According to transition-state theory on rev-vdW-DF2//r²SCAN+rVV10, the reaction HfCp2Me2 → Hf(C5H5)2Me* + Me* (HfCp2Me2 = bis(cyclopentadienyl)dimethylhafnium) at a full inhibitor layer of 3-hexyne (bound by hexyne → C6H9* + ½ H2; 3.4 per nm²) on clean tungsten (110) surface (1.48 nm² supercell, gas pressure 10 Pa) (remark: not checked against measurements; with estimated vibrations) has an Arrhenius Ea of the reaction from the adsorbed state at 250 °C of 2.84 eV, a log10 of the rate constant from the adsorbed state in s⁻¹ at 250 °C of -17.4 and a log10 of the reaction probability at 250 °C of -31.3. At the DLPNO-CCSD(T)/CBS//B3LYP-D4 plus ωB97M-V/SMD solvation level, the aqueous reaction H3PO4 + Si(OSiH3)3(OP(O)(OH)2) → Si(OSiH3)2(OP(O)(OH)2)2 + SiH3(OH) (undissociated molecules at 1 mol/L in pure water, no explicit solvent) (remark: checked against only a few measurements) shows a ΔG of reaction (25 °C) of -1.1 kJ mol⁻¹. At the ωB97M-V with measured sublimation enthalpies level, the reaction Ir(MeCp)(cod)(g) + 9/2 chd(g) → Ir(s) + 9/2 C6H6(g) + 7 C2H4(g) (chd: 1,3-cyclohexadiene, cod: 1,5-cyclooctadiene) (remark: this method missed its lab check) shows a ΔH_rxn(298 K) of 0.81 eV. According to r2SCAN, hexagonal Ru [No. 194] (stretched along [0001] with all other stress components relaxed to a constant 8 GPa hydrostatic pressure, stress and strain in excess of their hydrostatic values) (remark: past the first instability in r2SCAN) has a lateral strain ε_lat normal to the plane containing the load axis and [2-1-10] at 10% longitudinal tensile strain of -1.8 %, a lateral strain ε_lat normal to the plane containing the load axis and [2-1-10] at 12.5% longitudinal tensile strain of -2.1 %, a lateral strain ε_lat normal to the plane containing the load axis and [2-1-10] at 15% longitudinal tensile strain of -2.5 %, a lateral strain ε_lat normal to the plane containing the load axis and [2-1-10] at 17.5% longitudinal tensile strain of -2.9 %, a lateral strain ε_lat normal to the plane containing the load axis and [2-1-10] at 20% longitudinal tensile strain of -3.3 % and a lateral strain ε_lat normal to the plane containing the load axis and [2-1-10] at 22.5% longitudinal tensile strain of -3.8 %. At the HSE06 level, a B interstitial defect (B_i) in tetragonal TiBaO3 (remark: the perfect host is probably unstable at 0 K) shows a nearest-neighbour distance dNN of B (neighbour: O), charge +3 of 1.36 angstrom. At the ωB97M-V//ωB97X-D3(BJ) level, Br⁻ formation from gas-phase SFBr⁻ by neutral loss of SF (remark: not checked against measurements) shows a 0 K dissociation energy of 0.89 eV. At the transition-state theory with Eckart tunneling on PBE0-D3(BJ)//ωB97X-D3(BJ) level, the formation of Al(CH2)(CH3)Cl and H2O from Al(CH3)2Cl and OH via gas-phase abstraction (remark: in ωB97M-V at 300 °C it's limited by collisions, so only an upper bound; overstated, as the saddle lies below the reactants; the pair may be trapped as a complex) shows a base-10 logarithm of the limiting high-pressure rate constant k∞ in cm³ molecule⁻¹ s⁻¹ at 100 °C of -9.2, a base-10 logarithm of the limiting high-pressure rate constant k∞ in cm³ molecule⁻¹ s⁻¹ at 200 °C of -9.2, a base-10 logarithm of the limiting high-pressure rate constant k∞ in cm³ molecule⁻¹ s⁻¹ at 300 °C of -9.1 and a base-10 logarithm of the limiting high-pressure rate constant k∞ in cm³ molecule⁻¹ s⁻¹ at 400 °C of -9.1. According to HSE06, an N atom (bonded to 3 Si at 1.70 to 1.80 Å; 5.7 Å into the amorphous Si3N4 from the interface) in a stack of SiO2 on Si3N4 (remark: one small model of the interface) has a net charge on N from ground-state IAO population analysis of -1.13 e.